CrCl2 (P21) by LDA => theoretical VBM–CBM gap 0.58 eV
HfCo4Ge3 (I4/mmm) by HSE (remark: doubtful: it relaxed to a cell whose proportions differ from the given one's by over 8%) => theoretical VBM–CBM gap 0.00 eV
Ti2RhNiAg2Al2 (P4mm) by HSE => theoretical VBM–CBM gap 0.00 eV
Fe2CoAlC (P4/mmm) by HSE => theoretical VBM–CBM gap 0.00 eV
LuGa2Al2 (I4/mmm), (001) in-plane biaxial strain of -1% by AM05 => theoretical VBM–CBM gap 0.00 eV
GeAs4S7 (P-3m1), at the lattice parameters of GeSb4S7 by r2SCANh => theoretical VBM–CBM gap 0.56 eV
NiAuCo3In (P-6m2) by r²SCAN => theoretical VBM–CBM gap 0.00 eV
PdPb (Pnma), at the lattice parameters of PdSn by r²SCAN => theoretical VBM–CBM gap 0.00 eV
La2Ni2SnSiAs2 (P4mm), (001) in-plane biaxial strain of +1% by HSE => theoretical VBM–CBM gap 0.00 eV
Zr5SnSi2 (I4/mcm), on the lattice of Ti5SnSi2 by r²SCAN => theoretical VBM–CBM gap 0.00 eV
ScZrNO2 (I212121) by PBE0 => theoretical VBM–CBM gap 4.12 eV
C12H24N2S2 (P-1), at 1.5 gigapascals by MS-B86bl => theoretical VBM–CBM gap 2.11 eV
InAl5As3P3 (P3m1) by SOGGA11-X => theoretical VBM–CBM gap 3.16 eV
Ca3SnF2 (Cmcm), at 1 GPa by evGW0@r2SCAN => theoretical VBM–CBM gap 1.95 eV
LaAuO3 (Ama2), at the lattice parameters of LaCuO3 by WC => theoretical VBM–CBM gap 2.06 eV
Cs2InF5 (P4/mmm) by HSE => theoretical VBM–CBM gap 7.03 eV
LiCa2RuO6 (I4/m), -0.8% strain applied along the [110] axis by GGA-PBEsol => theoretical VBM–CBM gap 0.00 eV
NiPdIn2 (Pmm2) by HSE => theoretical VBM–CBM gap 0.00 eV
Hg2Cd2S3Te (P4mm) by HSE => theoretical VBM–CBM gap 0.00 eV
CdHg3STe3 (Pmm2) by HSE12s => theoretical VBM–CBM gap 0.32 eV
FeGaAl (I4mm), at 2 gigapascals by GGA-PBEsol => theoretical VBM–CBM gap 0.00 eV
M-carbon (C) by HSE => theoretical VBM–CBM gap 4.71 eV; vs lab value: C (phase not stated): band gap = 5.48 eV (0 K, indirect)
C10H6S2 (P-1), at 2 gigapascals by HSE06+D3(BJ) => theoretical VBM–CBM gap 2.89 eV
In4P2AsSb (P3m1) by HSE => theoretical VBM–CBM gap 0.00 eV
Ba2PtCu (R3m), (0001) in-plane biaxial strain of -1.5% by HSE => theoretical VBM–CBM gap 0.00 eV
Ni2Se3 (P21/m) by HSE => theoretical VBM–CBM gap 0.00 eV
La3TaS7 (Cmcm), (001) in-plane biaxial strain of +1% by GGA-PBEsol => theoretical VBM–CBM gap 0.87 eV
Cr4ZrSe8 (P-3m1) by HSE => theoretical VBM–CBM gap 0.00 eV
CoPt6Sn (P4/mmm), (001) in-plane biaxial strain of -1% by GGA-PBEsol => theoretical VBM–CBM gap 0.00 eV
GaScAl2N4 (I-4m2) by GGA-PBEsol => theoretical VBM–CBM gap 1.33 eV
Al4NP2Sb (Amm2), +3% shear strain between [010] and [001] by LAK => theoretical VBM–CBM gap 0.00 eV
IrPd2Ge4 (P-1) by GGA-PBEsol (remark: doubtful: it relaxed to a cell whose proportions differ from the given one's by over 8%) => theoretical VBM–CBM gap 0.00 eV